Simulation summary

Cs2CeBi2S6 in C2/m by r²SCAN → bandgap (r2SCAN, SOC not included) 1.02 eV
Rb4At3Br in Cmmm by r²SCAN → bandgap (r2SCAN, SOC not included) 3.63 eV
AgH4Te in C2/m by r²SCAN → bandgap (r2SCAN, SOC not included) 0.23 eV
Rb3ICl2 in P-3m1 by r²SCAN → bandgap (r2SCAN, SOC not included) 4.31 eV
PtGeS3 in C2/m by r²SCAN → bandgap (r2SCAN, SOC not included) 1.36 eV
C4H17N8O4PS2 in P-1 by r²SCAN → bandgap (r2SCAN, SOC not included) 3.33 eV
FrTaCl6 in C2/c by r²SCAN → bandgap (r2SCAN, SOC not included) 3.19 eV
Na4PbSi2Se6 in C2 by r²SCAN → bandgap (r2SCAN, SOC not included) 2.40 eV